Na2SnBi (P4/mmm) by r2SCAN+rVV10 → bulk elastic modulus 34 GPa
Ca2Pb (Pnma) by DFT (r2SCAN) → bulk elastic modulus 31 GPa
TiMg2GeO6 (R3) by DFT (r2SCAN) → bulk elastic modulus 183 GPa
Pt3ZnO7 (Pmn2_1) by r2SCAN+U → bulk elastic modulus 174 GPa
CdNaSb (Pbca) by DFT (r2SCAN) → bulk elastic modulus 38 GPa
Re2IrAl2 (I4/mmm) by DFT (r2SCAN) → bulk elastic modulus 269 GPa
Ca2BO3Cl (P2_1/c) by DFT (r2SCAN) → bulk elastic modulus 69 GPa
Mn2Zn2GeO8 (C2/m) by DFT (r2SCAN) → bulk elastic modulus 167 GPa
Th4InS3 (Pm-3m) by DFT (r2SCAN) → bulk elastic modulus 99 GPa
Ti2Tl6O6S (C2/m) by DFT (r2SCAN) → bulk elastic modulus 18 GPa
MoTaO4 (P2/c) by r2SCAN+U → bulk elastic modulus 213 GPa
AlZnP2N5 (Cm) by DFT (r2SCAN) → bulk elastic modulus 161 GPa
Zn2InPSe2 (R3m) by r2SCAN+rVV10 → bulk elastic modulus 67 GPa
Sn2OIF (P2_1/c) by DFT (r2SCAN) → bulk elastic modulus 8 GPa
KSbS2 (C2/c) by r2SCAN+rVV10 → bulk elastic modulus 22 GPa
CuAl3 (P4/mmm) by DFT (PBEsol) → bulk elastic modulus 100 GPa